{"formula": "Ba3Sc2O6", "sg": "I4/mmm", "case": "(101) surface, 4.0 Å film", "xc": "r2SCAN+rVV10", "E_vac − E_VBM [eV]": 4.35}
{"formula": "Li2AgBr3(010) surface", "sg": "C2/m", "case": "12.0 Å film", "xc": "PBE", "E_vac − E_VBM [eV]": 5.94}